formula; symmetry; system; method; remark; result
β-Ga2O3; -; Vac_O–Li_Ga complex, charge -2, on the O site with 3 Ga at 1.84 to 1.94 Å and the Ga site with 6 O at 1.94 to 2.07 Å, atom: O with 2 Ga at 1.79 to 1.87 Å and 1 Li at 1.96 Å, 2.0 Å from the defect; PBEsol ΔSCF on r2SCAN geometries; such values missed their lab check; "core-level O 1s binding-energy shift (relative to the same site in the perfect crystal) -1.48 eV; core-level O 1s binding-energy shift (relative to the mean over O's sites in the perfect crystal) -1.70 eV"
polar orthorhombic HfO2; #29; H_i–La_Hf complex, charge -1, spin 1/2, about C1 symmetry, nucleus: O with 2 Hf at 2.00 to 2.03 Å and 1 La at 2.40 Å, 2.47 Å from the atom with the most spin; HSE06 hybrid DFT; "this charge is never the stable one; the electron may be partly the host's own"; "principal ¹⁷O hyperfine value (smallest in size) -2.88 MHz; principal ¹⁷O hyperfine value (middle in size) -3.06 MHz; principal ¹⁷O hyperfine value (largest in size) -20.8 MHz; core-polarization part of the isotropic ¹⁷O hyperfine coupling 4.55 MHz"
OH-terminated anatase TiO2(001) (4.7 terminal OH nm⁻²); -; "surface Ti atom (bonded to 5 O, and to F of the adsorbate; 1.5 Å below the adsorbate-free surface's top heavy atom) beside reacted HF (split into F (on Ti) and H (on O)), coverage 0.78 × 10¹⁴ cm⁻²"; PBEsol ΔSCF on r2SCAN+rVV10 geometries; "its lab check passed, but had no case like this; the real surface's full reconstruction is left out; other products may be lower; less sure for a transition metal in a compound"; core-level Ti 2p3/2 binding-energy shift (relative to the substrate's own line) 0.00 eV
F on O's site in amorphous In-Ga-Zn oxide (In:Ga:Zn = 3:2:1); -; at an O site originally bonded to Ga at 1.85 Å, Ga at 1.88 Å, In at 2.20 Å; HISS; "a learned potential made the glass; not checked against measurements; one site in one model"; Fermi level, counted upwards from the conduction band minimum, at which the ion takes two electrons and parts into a neutral O vacancy and a distant ion (charge +1) 0.40 eV
amorphous phase of In-Ga-Zn-O with 1:2:1 cation stoichiometry; -; Zn atom (bonded to 4 O at 1.89 to 2.11 Å), quenched structure 7, no defects; r2SCAN meta-GGA; "such values missed their lab check; a learned potential made the glass; the sign means little, as η is near 1"; "quadrupole coupling C_Q of ⁶⁷Zn 23.6 MHz; field-gradient asymmetry η 0.93"
the aqueous cleavage of the Sn-O bond of Sn(OH)3-OSn(OH)3 (a cluster model of SnO2) by OH⁻; -; 3 further explicit waters, etchant at 1 mol/L, hydrolysis; ωB97M-V/SMD//B3LYP-D4; "this method missed its lab check; includes the metal's uptake of water; the metal may hold too few waters; forms with a further bridge, which can be much lower, were left out"; "Gibbs energy of the reactant complex relative to the separated reactants (25 °C) -154.2 kJ/mol; Gibbs energy of the transition state relative to the separated reactants (Sn-O breaks, 25 °C) -109.0 kJ/mol; Gibbs energy of the product complex relative to the separated reactants (25 °C) -109.3 kJ/mol"
reaction AlH3(N(CH3)3)* → AlH3* + N(CH3)3* on Al-terminated Al3Ti(110) precovered with 7.1 CH3 per nm²; -; 1.4 nm² surface supercell; harmonic transition-state theory on RPBE//rev-vdW-DF2; "an adsorbed state may be short-lived; the layer has a lower arrangement that the search missed; the search may have missed a lower arrangement of the layer; the layer is metastable; may be too fast, as any rise to the separated fragments isn't counted; the reactant is unbound in this method, so this means little"; "log10 of the forward rate constant in s⁻¹ (200 °C) 13.0; log10 of the forward rate constant in s⁻¹ (300 °C) 13.1; log10 of the forward rate constant in s⁻¹ (400 °C) 13.1"
the reaction Ni(Me-amd)2* → Ni(Me-amd)* + Me-amd* on Ni(111); -; Me-amd: N,N'-dimethylacetamidinate; rev-vdW-DF2; "this method missed its lab check; the barrier may be too low, as DFT didn't follow the whole path"; "activation barrier from the adsorbed reactant 0.94 eV; energy of the transition state relative to the gas-phase reactant -2.42 eV"